Calculated properties

At the HSE level, a Si substitutional on Ge paired with a Ga substitutional on Ge in argutite (GeO2) (charge +1, spin 1, about Cs symmetry, nucleus: Si with 6 O at 1.73 to 1.85 Å, part of the defect, 4.62 Å from the atom with the most spin) (remark: the isotropic part lacks core polarization) shows an A_iso(²⁹Si) of 9.97 MHz and a ²⁹Si anisotropic HFCC A_aniso (A∥ = A_iso + 2A_aniso) of -0.30 MHz. According to DD-PBE0 on HSE06 geometries, a Ti substitutional on Si paired with a C antisite on the Si site in 4H-SiC (space group #186) (4H polytype, charge -1, spin 1/2, on the quasi-cubic site of Si and the quasi-cubic site of Si, about C1 symmetry, nucleus: Si with 4 C at 1.84 to 1.90 Å, 3.17 Å from the atom with the most spin) (remark: the isotropic part lacks core polarization) has an A_iso(²⁹Si) of -30.2 MHz and a ²⁹Si anisotropic HFCC A_aniso (A∥ = A_iso + 2A_aniso) of -1.25 MHz. At the PBEsol on HSE06 geometries level, an O interstitial paired with Se at a substitutional site in Si (charge +1, spin 1/2, about Cs symmetry, nucleus: Si with 4 Si at 2.35 to 2.37 Å, 5.82 Å from the atom with the most spin, mean of 2 alike) (remark: probably depends on the cell's size; the isotropic part lacks core polarization) shows an A_iso(²⁹Si) of -18.7 MHz and a ²⁹Si anisotropic HFCC A_aniso (A∥ = A_iso + 2A_aniso) of -0.46 MHz. According to r2SCAN on HSE06 geometries, a Se substitutional on N in beta-Si3N4 (charge -2, spin 1/2, on the N site with 3 Si at a mean 1.74 Å, about C1 symmetry, nucleus: Si with 3 N at 1.78 to 1.85 Å and 1 Si at 2.45 Å, 3.03 Å from the atom with the most spin) (remark: this charge is never the stable one; the isotropic part lacks core polarization) has an A_iso(²⁹Si) of 15.2 MHz and a ²⁹Si anisotropic HFCC A_aniso (A∥ = A_iso + 2A_aniso) of -10.1 MHz. At the DD-PBE0 on HSE06 geometries level, a S substitutional on O paired with a C substitutional on Si in alpha-quartz SiO2 (charge -1, spin 1/2, about C1 symmetry, nucleus: Si with 4 O at 1.61 to 1.63 Å, 2.62 Å from the atom with the most spin) (remark: a lower, rearranged state exists; the isotropic part lacks core polarization) shows an A_iso(²⁹Si) of -5.04 MHz and a ²⁹Si anisotropic HFCC A_aniso (A∥ = A_iso + 2A_aniso) of -1.56 MHz. At the r2SCAN on HSE06 geometries level, an O antisite on the N site paired with a C substitutional on N in Si2N2O (space group #36) (charge +1, spin 1/2, about C1 symmetry, nucleus: Si with 1 O at 1.62 Å, 2 N at 1.71 to 1.73 Å and 1 C at 1.82 Å, 1.82 Å from the atom with the most spin) (remark: the isotropic part lacks core polarization) shows an A_iso(²⁹Si) of 36.2 MHz and a ²⁹Si anisotropic HFCC A_aniso (A∥ = A_iso + 2A_aniso) of -0.94 MHz. At the r2SCAN on HSE06 geometries level, an Y substitutional on Zr paired with an Al substitutional on Si in ZrSiO4 (space group #141) (charge -1, spin 1/2, about Cs symmetry, nucleus: Si with 4 O at 1.62 to 1.63 Å, 3.51 Å from the atom with the most spin, mean of 2 alike) (remark: the isotropic part lacks core polarization) shows an A_iso(²⁹Si) of 1.78 MHz and a ²⁹Si anisotropic HFCC A_aniso (A∥ = A_iso + 2A_aniso) of -0.28 MHz. At the HSE level, Si on B's site next to a vacancy of N in h-BN (space group P63/mmc) (at the measured lattice, charge -1, spin 1/2, about C2 symmetry, nucleus: Si with 2 N at 1.85 to 1.86 Å and 2 B at 1.96 to 1.97 Å, part of the defect and with the most spin) (remark: the isotropic part lacks core polarization) shows an A_iso(²⁹Si) of -25.1 MHz and a ²⁹Si anisotropic HFCC A_aniso (A∥ = A_iso + 2A_aniso) of -47.1 MHz. At the r2SCAN on HSE06 geometries level, a Si antisite on the Hf site paired with an Al substitutional on Si in zircon-type HfSiO4 (charge 0, spin 1/2, about C1 symmetry, nucleus: Si with 4 O at 1.57 to 1.64 Å, 2.77 Å from the atom with the most spin) (remark: a lower, rearranged state exists; the isotropic part lacks core polarization) shows an A_iso(²⁹Si) of 17.4 MHz and a ²⁹Si anisotropic HFCC A_aniso (A∥ = A_iso + 2A_aniso) of 0.57 MHz. According to PBEsol on HSE06 geometries, a W interstitial in zincblende SiGe (an ordered alloy, charge +1, spin 1/2, about C3v symmetry, nucleus: Si with 4 Ge at 2.40 to 2.41 Å, 6.04 Å from the atom with the most spin, mean of 3 alike) (remark: sensitive to the k-mesh; the isotropic part lacks core polarization) has an A_iso(²⁹Si) of -4.08 MHz and a ²⁹Si anisotropic HFCC A_aniso (A∥ = A_iso + 2A_aniso) of -1.20 MHz.